DFT results

When the (11$\bar{2}$0) ZrWC$_{2}$ surface (P$\bar{6}$m2, No. 187) (film 7.6 angstroms in thickness) is calculated with PBE, the density of states within about 0.2 eV of the Fermi energy is 0.523 states/eV per atom.

We ran r2SCAN+SOC on the (11$\bar{2}$0) CuPt-type GaAs$_{0.5}$Sb$_{0.5}$ surface (film 10.4 angstroms in thickness) (remark: doubtful: it includes the strain energy of another functional's geometry) and found that its surface energy is 0.56 J m-2.

We ran SevenNet-l3i5 (machine-learned potential) on the (010) Co2Si-type Ni$_{2}$Ge surface (film 5.7 angstroms in thickness) and found that its surface energy is 1.41 J m-2.

We ran r2SCAN on the (100) surface of Au4NI (I-4m2) (10.8 Å film) and found that its density of states within about 0.2 eV of the Fermi energy is 0.087 states/eV per atom.

When Cd2Zn3Se2Te3 (R3m) is calculated with MACE-MPA-0 (machine-learned potential), the bulk elastic modulus is 43 GPa.

We ran optB88-vdW on B2 NiAl (Pm$\bar{3}$m, No. 221) and found that its density of states within about 0.2 eV of the Fermi energy is 0.414 states/eV per atom.

We ran PBE+D4 on Sb$_{2}$Se$_{2}$Te (R$\bar{3}$m, No. 166) and found that its E$_{form}$ is -0.20 eV/atom.

We ran RPBE on ordered Ba$_{0.5}$Sr$_{0.5}$Hf$_{0.5}$Zr$_{0.5}$O$_{3}$ (F$\bar{4}$3m, No. 216) and found that its cell volume per atom is 15.0 Å³/atom.

When W4Mo3 (I4/mmm) is calculated with PBEsol, the cell volume per atom is 15.5 Å³/atom.

When the (010) surface of Al2AsP (Pmc21) (13.6 Å film) is calculated with PBEsol, the theoretical bandgap energy is 1.28 eV.

We ran PET-MAD-S 1.6 (machine-learned potential) on the (10-10) surface of wurtzite CdSe (P63mc) (3.7 Å film) and found that its surface energy is 0.29 J m-2.

When the (11$\bar{2}$0) SrCdF$_{4}$ surface (R$\bar{3}$m, No. 166) (film 5.9 angstroms in thickness) is calculated with PBEsol, the average nearest-neighbor distance ⟨d$_{NN}$⟩ is 2.312 Å, the distance between the top and bottom atomic planes of the slab is 4.058 Å and the minimum interatomic distance is 2.245 Å.

We ran HSE06@PBE on the (100) Ga$_{3}$P$_{2}$As surface (I$\bar{4}$m2, No. 119) (film 3.9 angstroms in thickness) and found that its electron affinity (EA) is 3.23 eV.

When SnBiSbTe$_{4}$ (C2/m, No. 12) is calculated with LDA (remark: doubtful: the gap is so narrow that the bands may be crossed or inverted), the theoretical smallest direct gap is 0.131 eV.

We ran PBEsol on the (001) surface of RhTe2 (Pa-3) (9.6 Å film) and found that its density of states within about 0.2 eV of the Fermi energy is 0.492 states/eV per atom.

We ran r2SCAN+rVV10 on the (11-20) surface of Cd2HgZn2S5 (R3m) (8.0 Å film) and found that its valence band maximum below the vacuum level is 6.25 eV.

We ran PBE on neutral V$_{\mathrm{Al}}$ in B3 AlP (54 atoms per supercell) (remark: doubtful: the moment doesn't fit the electron count, so bands are partly filled on this k-mesh) and found that its net spin magnetisation per cell is 1.25 Bohr magnetons and its highest spin magnetic moment among all atomic sites is 0.131 Bohr magnetons.

When In$_{\mathrm{Sn}}$ in Nb$_{6}$PbSn (Pm$\bar{3}$, No. 200) (on 1 of 4 sublattice sites) is calculated with optB88-vdW (remark: doubtful), the density of states within about 0.4 eV of the Fermi energy is 1.111 states/eV per atom.

We ran r2SCAN on Bi$_{\mathrm{Te}}$ (site 1 of 2) in Mg$_{3}$STe$_{2}$ (P3m1, No. 156) (on 1 of 8 sublattice sites) (remark: doubtful: the moment doesn't fit the electron count, so bands are partly filled on this k-mesh) and found that its net spin magnetisation per cell is 0.778 Bohr magnetons and its highest spin magnetic moment among all atomic sites is 0.262 Bohr magnetons.

We ran PBEsol on Ge$_{\mathrm{P}}$ (site 5 of 5) in LiP$_{5}$ (Pna2$_{1}$, No. 33) (on 1 of 20 sublattice sites) and found that its net spin magnetisation per cell is 0.901 Bohr magnetons and its highest spin magnetic moment among all atomic sites is 0.227 Bohr magnetons.

When MgCd3SSeTe2 (Pmm2) is calculated with PET-MAD-S 1.6+D3(BJ) (machine-learned potential), the polycrystalline shear modulus in the Voigt-Reuss-Hill approximation is 14.92 GPa, the Hill Young's modulus E$_{H}$ is 40.37 GPa, the max. Γ phonon freq. (computed cell) is 317.1 1/cm and the mixing enthalpy with respect to Pmm2 Cd$_{4}$SSeTe$_{2}$ and Pmm2 Mg$_{4}$SSeTe$_{2}$ is -8.639 meV atom⁻¹.

We ran WC on Zr$_{2}$TaSi$_{9}$C$_{12}$ (P31m, No. 157) (remark: doubtful: it includes the strain energy of another functional's geometry) and found that its mixing enthalpy with respect to P3m1 TaSi$_{3}$C$_{4}$ and P3m1 ZrSi$_{3}$C$_{4}$ is -0.714 meV atom⁻¹.

We ran r2SCAN on C$_{\mathrm{N}}$ (next to 6 Hf) in ordered Hf$_{0.6}$Zr$_{0.4}$N (C2/m, No. 12) (on 1 of 15 sublattice sites) (remark: doubtful: it includes the strain energy of another functional's geometry) and found that its substitution energy is 1.00 eV.

We ran LDA on a neutral Se vacancy in Cd2SeTe (P-4m2) (32-atom cell) and found that its theoretical widest band gap in the vicinity of the Fermi level is 0.875 eV and its theoretical HOMO-LUMO gap is 0.875 eV.